[HSE06 on r²SCAN+rVV10 geometries] Ce-alloyed polar Pca2₁ Hf0.5Zr0.5O2 with Ce on 6.25% of cation sites, clamped to the polar phase's (111) plane at 0% biaxial strain, in its own lowest orientation, one quasi-random Hf15Zr15Ce2O64 cell (remark: not checked against measurements): calculated band gap (counting any defect levels) = 4.0 eV
[HSE06 on r²SCAN+rVV10 geometries] wurtzite GaN with Sc on 50% of the cation sites, (0001) film at +1% biaxial strain, one quasi-random Ga24Sc24N48 cell, uniform polarization reversal through the layered hexagonal structure: calculated band gap (at the transition state) = 2.5 eV